Simulation summary

According to optB86b-vdW on r²SCAN geometries, rhodium substituting for ruthenium (RhRu) in RuAl (ruthenium aluminide) in No. 221 (remark: not checked against measurements) has a defect formation energy of dissolved Rh, chemical potentials fixed by bulk Rh and bulk Ru of -1.02 eV.
According to r²SCAN+rVV10, the etch step (*Ge)2(*GeH)Ge• + CF4(g) → (*Ge)2(*GeH)GeF + CF3(g) (the dangling bond taking F from CF4) on H/Ge(100)-(2×1) with H-Ge-Ge-H dimers (1.28 nm² cell) has a ZPE correction to the activation energy from the adsorbed state of -0.08 eV, a ΔE_ZPE of the transition state vs. separated reactants of -0.07 eV, a vibrational zero-point correction to ΔE_ads of the unreacted molecule of 0.01 eV and a ΔE_ZPE (separated reactants → separated products) of -0.07 eV.